Calculated properties

With rVV10, we obtain for C12H14N4O2 [P21/c] (at 1.5 GPa) (remark: doubtful) a mh* (harmonic average over directions) of 6.364 m_e.
Calculations on CuAu-ordered In0.5Ga0.5P [P-4m2] (under biaxial strain of +2.4% in the (001) plane) with GGA-PBEsol yield a mh* (harmonic average over directions) of 0.160 m_e, an E(ε) − E(0) of 8.216 meV/atom and a mean in-plane stress (negative in compression) of 2.423 GPa.
With DFT-LDA, we obtain for ordered ScLiTe1.75Se0.25 [R3m] (remark: doubtful: the gap is so narrow that the bands may be inverted) a mh* (harmonic average over directions) of 0.232 m_e.
With r²SCAN, we obtain for Rb3AlF6 [I4/m] (remark: doubtful) a mh* (harmonic average over directions) of 8.439 m_e.
Calculations on ordered Al0.625Ga0.375N [C222] with GGA-PBEsol (remark: doubtful) yield a mh* (harmonic average over directions) of 0.734 m_e.
With r²SCAN, we obtain for Pb3Cd2S3Te2 [R3m] (-1.5% uniaxial strain along [1-100]) a mh* (harmonic average over directions) of 0.438 m_e, an E(ε) − E(0) of 0.990 meV/atom and an axial stress under uniaxial loading (tensile positive) of -0.767 GPa.
With GGA-PBEsol, we obtain for Cd5ZnS2Te4 [Cm] (+3% biaxial strain in the (001) plane, other dimensions held) a mh* (harmonic average over directions) of 0.150 m_e and a mean in-plane stress (negative in compression) of 2.877 GPa.
With r²SCAN, we obtain for Pb3Sn3Se5Te [P4mm] a mh* (harmonic average over directions) of 0.210 m_e.